Crystal & Space group & Case & measured & Functional & Remark & Result \\
\hline
WMo$_3$SeTe$_7$ & #6 & freestanding sheet, 1L & - & PBE+D3(BJ) & - & formation energy from the elements -0.2 eV/atom \\
In2GaN2As & Imm2 & (010) surface, 5.6 Å film & - & PET-OMat-S (machine-learned potential) & - & E$_{surf}$ 0.9 J m-2 \\
Li$_4$As$_3$PSe$_8$ & #8 & - & - & r²SCAN & - & excess enthalpy over a mechanical mixture of C2/m LiAsSe$_2$ and C2/m LiPSe$_2$ 0.825 meV per atom \\
WHfS$_4$ & #187 & sulfur-site phosphorus (next to 3 Hf), 25% P doping & - & r²SCAN+D3(BJ) & - & electronic DOS in a window of about ±0.4 eV centered on the Fermi energy 0.237 states/eV per atom \\
Sn$_3$S$_2$Se & #164 & neutral interstitial selenium, vs. pure elements, 24 atoms/cell & - & GGA-PBE & doubtful: it includes the strain energy of another functional's geometry & E$_f$ 3.5 eV \\
PtCuAl$_4$ & #97 & - & - & GGA-PBE & - & volume 16 Å^3/atom \\
Pt$_7$Au & #225 & neutral gold vacancy, Au-rich environment, 32 atoms per supercell & - & GGA-PBEsol & - & E$_f$ 0.5 eV \\
As2Te3 & C2/m & sheet, 3 layers & - & r²SCAN+rVV10 & - & ionisation energy 4.9 eV \\
SrSc$_2$ZrO$_6$ & #26 & neutral scandium vacancy, 40 atoms/cell & - & GGA-PBEsol & - & average displacement of first-nearest-neighbor atoms away from the defect site 0.137 angstrom; max. displacement of host atoms 0.322 angstrom \\
anatase-type ZrO2 & I41/amd & (110) surface, 5.6 Å film & ZrO2 (phase not stated): electron affinity 2.4 eV & GGA-PBE & - & EA 2.5 eV \\
Ga$_3$BP$_4$ & #160 & - & - & GGA-PBEsol & doubtful: it includes the strain energy of another functional's geometry & formation energy from the elements -0.2 eV/atom \\
MnCo & #187 & - & - & WC & - & electronic DOS in a window of about ±0.2 eV centered on the Fermi energy 1.271 states/eV per atom; mean magnitude of the group velocity on the Fermi surface 3.225 10⁵ m/s \\
hcp Ni(10-10) surface & - & 4.2 Å thick film & - & GGA-PBEsol & - & magnetization M 0.7 μB/atom \\
rhombohedral LaAlO$_3$ & - & aluminum-site scandium, sublattice concentration 1/8 & - & GGA-PBEsol & doubtful & substitution energy -0.4 eV \\
ScZnAlO4 & R3m & - & - & GGA-PBEsol & - & lattice parameter a 3.214 angstrom; lattice constant c 25.23 angstrom \\
Hf$_2$TiC$_3$ & #71 & - & - & SevenNet-0 (machine-learned potential) & without LO-TO splitting & highest Γ-point phonon frequency 615 cm-1 \\
Hf2AlTiC4 & Pmmm & neutral Hf vacancy, 32-atom cell, from the pure elements & - & LDA & - & E$_f$ 9.3 eV \\
Cu$_2$ScAlO$_4$ & #164 & oxygen-site fluorine (next to 1 Cu), sublattice concentration 1/16 & - & GGA-PBEsol & - & substitution energy 1.5 eV \\
WSO$_6$ & #148 & - & - & LDA & - & harmonic mean of the directional hole effective masses 2.785 m_e; polycrystalline shear modulus in the Voigt-Reuss-Hill approximation 149.4 GPa; Young's modulus (Voigt–Reuss–Hill average) 329.5 GPa; highest Γ-point phonon frequency of the simulation cell 991.0 cm-1; Poisson's ratio (Voigt–Reuss–Hill average) 0.103; polycrystalline longitudinal elastic wave velocity v$_l$ 7.076 km/s \\
HfTiC$_2$ & #166 & titanium-site zirconium, sublattice concentration 1/7 & - & GGA-PBE & - & substitution energy 0.1 eV \\
ZnCd3Te4 & Pm-3m & - & - & GGA-PBEsol & doubtful: the cell and its end members may not have kept one structure & excess enthalpy over a mechanical mixture of Fm-3m CdTe and Fm-3m ZnTe 22.30 meV per atom \\
SnSiO$_4$ & - & (100)-oriented film, film thickness ~9 Å, plane indexed on the ordered lattice, Se replacing the outermost O atoms & - & GGA-PBEsol & - & calculated bandgap energy 0.5 eV \\
hexagonal close-packed Y & - & - & - & GGA-PBE & doubtful & mean magnitude of the group velocity on the Fermi surface 2.661 10⁵ m/s \\
Ta$_2$C(001) surface & #60 & 10.7 Å thick film & - & GGA-PBEsol & - & electronic DOS in a window of about ±0.2 eV centered on the Fermi energy 0.509 states/eV per atom \\